Q: What does GGA-PBEsol give for Lu₂Cu₂S₂TeSe [Cm]?
A: The mean atomic volume is 21.4 Å3/atom.

Task: estimate the MACE-MPA-0 (machine-learned potential) result for Ti₂Ge [P6̄2m].
Answer: mean atomic volume 16.1 Å3/atom

Q: What does BLYP give for K₂PbHfTe₄ [P2/m] (at 1.5 gigapascals)?
A: The mean atomic volume is 36.3 Å3/atom.

Q: What does r2SCAN+rVV10 give for NbAu₂Zn₃ [P4/mmm]?
A: The mean atomic volume is 15.5 Å3/atom.